DFT results

crystal & space group & system & functional & remark & result & experimental value \\
\hline
polar orthorhombic Hf0.5Zr0.5O2 (space group 29) with a cation-site Ge fraction of 6.25% & - & film orientation (001), biaxial strain -2%, alloy model: one Hf15Zr15Ge2O64 SQS, domain state: single, tensor axes: 1 = long axis, 3 = P direction from the fluorite reference & LDA & not checked against measurements & elastic constant C44 89 GPa; elastic constant C55 95 GPa; elastic constant C66 142 GPa & - \\
HfO2 & Pca21 & vacancy of Hf, net spin 1 μB at charge -3 and 0 μB at charge -4, in a metastable form at charge -4 & HISS & one charge is never the lowest (negative U); such values missed their lab check & vertical emission energy if radiative (electron capture at charge -3) 2.66 eV; vertical photoionization energy (electron release from charge -4) 6.13 eV; vertical emission energy if radiative (hole capture at charge -4) 0.84 eV; vertical photoionization energy (hole release from charge -3) 4.31 eV & - \\
isolated neutral B–As atom pair & - & head-on approach along the lowest potential curve found, at the stated c.m. energy & scalar-relativistic r²SCAN & not checked against measurements & distance of closest approach (at 1000 eV) 0.3457 Å; distance of closest approach (at 3000 eV) 0.2082 Å & - \\
abstraction ZnCl2(g) + SiCl3(g) → ZnCl(g) + SiCl4(g) & - & - & ωB97X-D3(BJ) & - & Hirshfeld charge on the Zn in the first product 0.33 e; Si-Cl distance (new bond in the second product) 2.02 Å; Si-Cl Mayer bond order (new bond in the second product) 1.25; Hirshfeld charge on the Si in the second product 0.34 e & - \\
4-atom Cu cluster on TiN(111), with a full layer of O in the places of the next N, and H on one O in three & - & adsorbed without reacting with the surface & r²SCAN+rVV10 & this method missed its lab check; an idealized termination; the flat form isn't level & energy of the heaped or upright form less the flat-lying form -1.45 eV & - \\
amorphous oxide with a metal composition of In:Ga:Zn = 4:2:3 & - & In atom (bonded to 6 O; to 7 O without the defect; 3.45 Å from the defect) at an O vacancy (charge 0; the missing O was bonded to 2 In and 2 Zn; nearest metals In at 2.1 Å, Zn at 2.1 Å, Zn at 2.6 Å, In at 3.2 Å and In at 3.5 Å) & LAK on r²SCAN geometries & such values missed their lab check, which had only other elements; a learned potential made the glass; it may ionize in a larger cell; includes a lasting rearrangement of the glass & quadrupole coupling C_Q of ¹¹⁵In 134 MHz & - \\
the gas-phase reaction BCl2(NEtMe) → BHCl2 + MeN=CHMe & - & - & transition-state theory on ωB97M-V//PBE0-D3(BJ) & not checked against measurements & log10 of the high-pressure rate constant in s⁻¹ (200 °C) -14.0; log10 of the high-pressure rate constant in s⁻¹ (300 °C) -9.2; log10 of the high-pressure rate constant in s⁻¹ (400 °C) -5.8 & - \\
Sc-doped layered hexagonal AlN (33.3% of cation sites, layers held flat) & - & in-plane cell vectors of the wurtzite phase's (0001) plane scaled by +3% biaxial strain, one special quasi-random Al32Sc16N48 cell & r²SCAN+rVV10 & not checked against measurements & energy relative to the wurtzite film 65.3 meV per formula unit & - \\
amorphous SiO2 with 4.1 OH per nm² & - & reaction O-H* + APTES → O-Si(OEt)2(C3H8N)* + EtOH (APTES = (3-aminopropyl)triethoxysilane), 1.45 nm² cell, gas at 10 Pa & transition-state theory on rev-vdW-DF2//r²SCAN+rVV10 & this method missed its lab check on sticking probabilities; a lower path may exist; one patch of a glass that a learned potential made; the slab has a lower form; with estimated vibrations & log10 of the net rate per site in s⁻¹, ignoring competing reactions (150 °C) -0.8; log10 of the net rate per site in s⁻¹, ignoring competing reactions (250 °C) -0.5; log10 of the net rate per site in s⁻¹, ignoring competing reactions (350 °C) -1.2; log10 of the net rate per site in s⁻¹, ignoring competing reactions (450 °C) -1.6 & - \\
ScAl7N8 & Cm, monoclinic & N-site C (CN), at the 4b lattice site of an ordered alloy, surrounded by 3 aluminum and 1 scandium atoms averaging 1.91 Å from the site & HSE06 & a further charge may be stable; a charge may not be stable; the carriers may be the host's own; not checked against measurements & highest stable charge 5 e & - \\
Al3Li(110) surface Li vacancy (L12, Al/Li-terminated) & - & surface reconstructed within the as-cleaved cell, lowest-energy structure found & r2SCAN & not checked against measurements; this form of the face wouldn't be stable in equilibrium & effective formation energy (against the bulk, stoichiometric crystal at 300 °C) 0.57 eV & - \\
reaction Mo(CO)6* → Mo(CO)5* + CO* on Si-terminated tetragonal MoSi2(112) precovered with 15.7 Si per nm² & - & slab cell with a surface area of 1.65 nm² & r²SCAN+rVV10//rev-vdW-DF2 & the same calculation in rev-vdW-DF2 missed its lab check on clean surfaces' barriers; the barrier may be far too high, as the path may not begin at the reactant's lowest pose; the surface itself rearranges; the layer rearranges into a lower form than its reference; the search may have missed a lower arrangement of the layer; the layer is metastable; the barrier may be far too high, as the top wasn't joined to the reactant; no saddle, as the path falls straight to the products & energy of the proposed path's top relative to the gas-phase reactant -0.66 eV & - \\
α-germanium(II) selenide & - & Ge-site P (PGe) & G0W0@r²SCAN + r²SCAN+rVV10 relaxation energies & not converged with the cell's size; not checked against measurements & transition level above valence band (+1/-1) 0.95 eV & - \\
CH3F adspecies on the Si termination of Mo3Si(110) & - & - & detailed balance with unit sticking on r²SCAN+rVV10//rev-vdW-DF2 & the same calculation in rev-vdW-DF2 missed its lab check on binding energies & log10 of the desorption rate constant in s⁻¹ (200 °C) 11.2; log10 of the desorption rate constant in s⁻¹ (300 °C) 11.8; log10 of the desorption rate constant in s⁻¹ (400 °C) 12.1 & - \\
SeI + H channel of gas-phase SeHI dissociation & - & - & r²SCAN-D4//ωB97X-D3(BJ) & not checked against measurements & bond dissociation energy at 0 K 2.85 eV & - \\
non-crystalline Si3N4 with areal densities of 4.3 F and 4.3 NH per square nanometre & - & reaction MoCl5 → MoCl4* + Cl* (opening one of the surface's Si-N bonds), 1.16 nm² supercell, gas pressure 10 Pa & transition-state theory on optB88-vdW//r²SCAN+rVV10 & r2SCAN+rVV10 missed its lab check on sticking probabilities; its edge-sharing tetrahedra may be unusually reactive; one patch of a glass that a learned potential made; the slab has a lower form; with estimated vibrations & log10 of the rate constant of the reaction from the adsorbed state in s⁻¹ (250 °C) 9.1 & - \\
Ni & Fm-3m & O migration by the interstitial mechanism, ferromagnetic, under 1 bar of O2, as if the solution stayed dilute and no compound formed & RPBE + harmonic transition-state theory & this method missed its lab check on diffusivities & log10 of the permeability in atoms/(m s) (100 °C) -2.3; log10 of the permeability in atoms/(m s) (400 °C) 6.8; log10 of the permeability in atoms/(m s) (800 °C) 11.0 & - \\
interstitial H in amorphous In-Ga-Zn-O with an In:Ga:Zn atomic ratio of 1:1:4 & - & q = +1, hydroxyl, r(O–Ga) = 1.94 Å, r(O–Zn) = 2.03 Å, r(H···O) = 2.75 Å for the next-nearest O & r2SCAN & a learned potential made the glass; this method's wavenumbers just missed their lab check & harmonic O-H stretch wavenumber 3696 cm-1; O-H bond length 0.968 Å; Bader charge of H 0.57 e & - \\
otherwise hydrogen-terminated GaN(0001) surface with one substitutional aluminum atom on the nearest same-sublattice top-layer site not bonded to the reaction site & - & reaction NH2* + H* → NH3(g) (recombinative desorption) at two neighbouring top atoms (Ga-NH2 and Ga-H), fractional H surface coverage 0.75, slab supercell with 1.05 nm² surface area per side & ωB97M-V//r²SCAN+rVV10 & r2SCAN+rVV10 missed its lab check on barriers; the surface rearranged as it relaxed & activation barrier (from the start of the path) 1.95 eV; reverse barrier (from the adsorbed products) 0.70 eV; overall barrier (largest rise from any state to a later one, desorption included) 3.20 eV & - \\
4H-SiC & P63mc & P on C's site next to interstitial F, 4H polytype, charge 0, on the C site with 4 Si at 1.88 to 1.90 Å, atom: Si with 3 C at 1.87 to 1.90 Å, 1 F at 2.01 Å and 1 P at 2.18 Å, 2.0 Å from the defect & r2SCAN & - & Bader charge of Si (ground state) 2.69 e; change in the Bader charge of Si (from the perfect crystal) -0.04 e & - \\
reaction SiH2(CH=CH2)(g) + e⁻ → SiH2(g) + C2H3⁻(g) & - & - & r²SCAN-D4//ωB97X-D3(BJ) & not checked against measurements & thermochemical threshold energy at 0 K 2.91 eV & - \\
LaRh2Ge2 & I4/mmm, tetragonal & - & r2SCAN & - & lattice constant a 4.192 Å; lattice constant c 10.633 Å & a = 4.184, c = 10.541 Å (CeAl2Ga2 type) \\
O vacancy close to the Si(111)/SiO2 interface & - & z = 2.5 Å into a-SiO2 (z = 0 at interface 2), bonding neighbors: 2 Si & HISS & one site in one model; one charge is only metastable; the same calculation in HSE06 missed its lab check & transition level above valence band of Si (+2/0) -0.77 eV & - \\
amorphous oxide with a metal composition of In:Ga:Zn = 4:1:1 & - & Ga atom (with a share of the trapped electrons; neighbours O at 1.88, 1.88 and 1.90 Å; nearest metal In at 2.77 Å; 1.32 Å from the defect) at an O vacancy (charge 0; the missing O was bonded to 2 In, 1 Ga and 1 Zn; nearest metals Ga at 1.3 Å, In at 2.0 Å, In at 2.4 Å, Zn at 2.5 Å and In at 3.5 Å) & HSE06 ΔSCF on r²SCAN geometries & not checked against measurements; a learned potential made the glass & core-level Ga 2p binding-energy shift (relative to its element's mean in the defect-free film) -0.10 eV & - \\
near-interfacial V_O in an amorphous Al2O3/InGaZn4O7 bilayer, both layers amorphous & - & 1.4 Å into the amorphous InGaZn4O7 from interface 2, total charge +2, reaction: H in the O vacancy + H on a nearby anion → the vacancy + H2 & HSE06 & one path at one site in one model; not checked against measurements & forward barrier 0.99 eV; reverse barrier 0.38 eV; reaction energy (final less initial state) 0.62 eV & - \\
glassy InGaZnO4 & - & Ga atom (bonded to 5 O; 3.86 Å from the defect) at an O vacancy holding one H (charge +1; as H on metal; the missing O was bonded to 1 In, 1 Ga and 1 Zn; nearest metals In at 1.9 Å, Ga at 2.3 Å, Zn at 2.4 Å, In at 2.8 Å and In at 3.4 Å) & HSE06 on r²SCAN geometries & such values missed their lab check; a learned potential made the glass & quadrupole coupling C_Q of ⁷¹Ga -21.6 MHz & - \\
Al3Hf & I4/mmm & Al on Hf's site paired with one Hf vacancy, D022 structure & r2SCAN & not checked against measurements; its lowest form is 2 × Hf vacancy plus Al interstitial & binding energy (positive if they attract) (2 × Hf vacancy and Al interstitial) 1.15 eV & - \\
gas-phase reaction MoO2Br2 + Si(OH)3(Si(OH)3) → Mo(OSi(OH)3)2Br2 & - & second reactant: a molecular model of an oxygen vacancy, which is an Si-Si bond; surface modeled: silica & ωB97X-D3(BJ) & the new group bends back onto the metal, which a surface may not allow & Hirshfeld charge on the Mo in the product 0.69 e; Hirshfeld charge on the less positive Si at the reaction site in the product 0.56 e; Hirshfeld charge on the more positive Si at the reaction site in the product 0.58 e & - \\
saddle point for O migration into the Nb(110) surface & - & between the most favorable site in the first 2.15 Å below the surface and the most favorable one 2.15–4.3 Å down, 1.6 O atoms/nm² & rev-vdW-DF2 & - & vibrational frequency of O in the fixed host (lower of two modes across the path) 507 cm⁻¹; vibrational frequency of O in the fixed host (higher of two modes across the path) 534 cm⁻¹ & - \\
zircon-type hafnium(IV) silicate & - & W interstitial (W_i) & r²SCAN with HSE06 band edges & a lower state may be missing; an unsure finite-size correction & zero phonon line (electron capture at charge +3) 4.10 eV; relaxation energy (electron capture at charge +3) 0.92 eV; mean phonon energy (electron capture at charge +3) 76 meV; lower bound on the Huang Rhys factor (electron capture at charge +3) 12.1; classical barrier to nonradiative capture (electron capture at charge +3) 2.74 eV; emission width at 300 K (electron capture at charge +3) 0.66 eV & - \\
clean Mo(110) surface & - & surface Mo atom (bonded to 10 Mo, and to Ga and Cl of the adsorbate; 0.1 Å above the adsorbate-free surface's top heavy atom) beside reacted GaCl3 (split into Ga (on Mo) and 3 × Cl (on Mo)), surface coverage 0.89 nm⁻² & PBEsol ΔSCF on r²SCAN+rVV10 geometries & its lab check passed, but had no case like this; other products may be lower & core-level Mo 3d5/2 binding energy (from the Fermi level, calibrated to one measured line) 227.72 eV; core-level Mo 3d5/2 binding-energy shift (relative to the substrate's own line) -0.18 eV & - \\
aqueous-phase attack of the H2F3⁻ ion that cleaves the Si–N bond of SiF3-N(SiH3)2 (a cluster representing silicon nitride) & - & microsolvated by 3 extra waters, 1 mol/L etchant, associative route & ωB97M-V/C-PCM//B3LYP-D4 & this method missed its lab check & Gibbs energy of the reactant complex relative to the separated reactants (25 °C) 33.1 kJ/mol; Gibbs energy of the first transition state relative to the separated reactants (Si-F forms, 25 °C) 33.9 kJ/mol; Gibbs energy of the first intermediate relative to the separated reactants (adduct, 25 °C) -7.9 kJ/mol; Gibbs energy of the second transition state relative to the separated reactants (Si-F forms and H transfer, 25 °C) 17.3 kJ/mol; Gibbs energy of the second intermediate relative to the separated reactants (adduct, 25 °C) 8.8 kJ/mol; Gibbs energy of the third transition state relative to the separated reactants (3 H transfers, 25 °C) 24.7 kJ/mol & - \\